{"formula": "sulvanite-type Cu3VTe4", "xc": "AMSET without the carriers' screening of phonons (r²SCAN's bands fitted to HSE06's, with spin-orbit coupling)", "electron drift mobility μ computed using AMSET at a carrier density of 10¹⁹ cm⁻³ and 900 K [cm²/(V s)]": 12}
{"formula": "Cu2MgBr4", "sg": "I-42m", "xc": "AMSET without the carriers' screening of phonons (r²SCAN's bands fitted to HSE06's, with spin-orbit coupling)", "electron drift mobility μ computed using AMSET at a carrier density of 10¹⁹ cm⁻³ and 900 K [cm²/(V s)]": 14}